1. LaPd<sub>2</sub>Al<sub>4</sub>Si (P4/nmm), V<sub>Si</sub><sup>×</sup>, 32 atoms per supercell: DFT (PBEsol) density of states within about 0.4 eV of the Fermi energy 0.392 states/eV per atom
2. Mg<sub>3</sub>RhPt<sub>2</sub> (P-3m1): r2SCAN meta-GGA density of states within about 0.4 eV of the Fermi energy 0.230 states/eV per atom
3. HfZr2Cr2N5 (C2/m), neutral N vacancy (next to 2 Cr, 1 Hf and 3 Zr), 30-atom cell: DFT (PBEsol) density of states within about 0.4 eV of the Fermi energy 0.410 states/eV per atom, electron spin polarization in an energy window around E<sub>F</sub> 5.80 %, net magnetic moment of the simulation cell (spin only) 14.06 Bohr magnetons, highest spin magnetic moment among all atomic sites 2.220 Bohr magnetons
4. TaRu5 (C2/c), neutral Ru-on-Ta antisite, 36-atom cell: HSE06 hybrid DFT density of states within about 0.4 eV of the Fermi energy 0.764 states/eV per atom
5. SnHfNb<sub>2</sub>S<sub>8</sub> (P2/m), V<sub>Nb</sub><sup>×</sup> (site 1 of 2), 24 atoms per supercell: rVV10 (remark: doubtful: the cell, or its vacuum, may be too small for this result) density of states within about 0.4 eV of the Fermi energy 0.480 states/eV per atom
6. TiRh<sub>6</sub>Al<sub>5</sub> (Cmmm): r²SCAN-L density of states within about 0.4 eV of the Fermi energy 0.495 states/eV per atom
7. CaInGe (P63/mmc): r²SCAN+SOC density of states within about 0.4 eV of the Fermi energy 0.190 states/eV per atom
8. Pt5Cu3 (R-3m), neutral Pt vacancy (site 1 of 3), 32-atom cell: HISS density of states within about 0.4 eV of the Fermi energy 0.440 states/eV per atom
9. NbRh (Pmma), Ni<sub>Rh</sub> (site 2 of 2), sublattice concentration 1/12: BEEF-vdW (remark: doubtful: the average over energy may be far from the value at the Fermi level itself, and can even change the other way) density of states within about 0.4 eV of the Fermi energy 0.911 states/eV per atom
10. Zr<sub>3</sub>CN (Imm2): r2SCAN meta-GGA density of states within about 0.4 eV of the Fermi energy 0.392 states/eV per atom, G<sub>Hill</sub> 118.1 GPa, Young's modulus E in the Hill approximation 289.8 GPa, energy of mixing ΔE<sub>mix</sub> (reference states: Zr<sub>3</sub>N<sub>2</sub> and Zr<sub>3</sub>C<sub>2</sub>, both in space group Immm) -24.90 meV/atom, VRH Poisson's ratio 0.227, longitudinal wave speed c<sub>L</sub> in a polycrystal 7.153 km s⁻¹
11. ordered Sn<sub>0.375</sub>Si<sub>0.625</sub> (P3m1): r2SCAN meta-GGA density of states within about 0.4 eV of the Fermi energy 0.177 states/eV per atom
12. Ca3YIn12 (P4/mmm), neutral In vacancy (site 2 of 5), 32-atom cell: BEEF-vdW density of states within about 0.4 eV of the Fermi energy 0.495 states/eV per atom